hexagonal La2O3, vanadium-for-La substitution by r2SCAN => distance from the V atom to its nearest neighbour, O (charge -1) 2.03 Å, displacement of the V atom from the lattice site (charge -1) 0.09 Å, distance from the V atom to its nearest neighbour, O (charge -2) 2.07 Å, displacement of the V atom from the lattice site (charge -2) 1.08 Å, distance from the V atom to its nearest neighbour, O (charge -4) 2.06 Å, displacement of the V atom from the lattice site (charge -4) 0.77 Å
monoclinic HfO2, vanadium-for-Hf substitution by DD-RSH-CAM => distance from the V atom to its nearest neighbour, O (charge +1) 1.68 Å, displacement of the V atom from the lattice site (charge +1) 0.22 Å, distance from the V atom to its nearest neighbour, O (charge 0) 1.82 Å, displacement of the V atom from the lattice site (charge 0) 0.14 Å, distance from the V atom to its nearest neighbour, O (charge -1) 2.01 Å, displacement of the V atom from the lattice site (charge -1) 0.06 Å